Calculated properties

OsOBrCl in #15 was studied in DFT (LDA), where its enthalpy of formation equals -1.10 eV atom⁻¹.
Within MACE-MPA-0 (machine-learned potential), TiTaGe in P-62m is found to have an enthalpy of formation of -0.50 eV atom⁻¹.
the scandium copper nickel germanide Sc2Cu5NiGe in #8 was studied in SevenNet-0 (machine-learned potential), where its enthalpy of formation equals -0.31 eV atom⁻¹.
GeSbTe3 in #11 was studied in r2SCAN+rVV10, where its enthalpy of formation equals -0.06 eV atom⁻¹.
VWSi4 in P4/mmm was studied in DFT-HSE06 (remark: doubtful: it includes the strain energy of another functional's geometry), where its enthalpy of formation equals -0.42 eV atom⁻¹.
Within SG4, BaAg4Zn4 intermetallic in #87 (remark: doubtful: it includes the strain energy of another functional's geometry) is found to have an enthalpy of formation of -0.07 eV atom⁻¹.
the rubidium hafnium fluoride Rb2HfF6 in #164 was studied in DFT-PBEsol, where its enthalpy of formation equals -3.47 eV atom⁻¹.
Within DFT-r2SCAN, the zirconium rhodium germanide ZrRh3Ge2 in #194 is found to have an enthalpy of formation of -0.81 eV atom⁻¹.
BaNi2Ga2 intermetallic in #139 was studied in DFT-PBEsol, where its enthalpy of formation equals -0.27 eV atom⁻¹.
Within DFT-HSE06, ordered Y2Si1.5Ge0.5O7 in #4 is found to have an enthalpy of formation of -3.21 eV atom⁻¹.
Within MACE-MPA-0 (machine-learned potential), Sr2PdTeO6 in #12 is found to have an enthalpy of formation of -1.93 eV atom⁻¹.
Within DFT-PBEsol, ordered Ta0.25Nb0.75Rh3 in #229 is found to have an enthalpy of formation of -0.57 eV atom⁻¹.